dimerized Si(100) (2×1) with a single Cl chemisorbed on every dimer atom, one impact of a neutral 25 eV F atom, θ = 0°, impact point 0.1 Å from the uppermost Si atom, impact parameter 0.75 Å to an Cl at +1.9 Å and 0.10 Å to an Si at 0 Å relative to the top, T_s = 0 K by r2SCAN molecular dynamics (remark: not checked against measurements; one trajectory, not a mean) → kinetic energy of the Cl ejected from the front 4.35 eV, exit angle of the Cl ejected from the front (from the normal) 49 degrees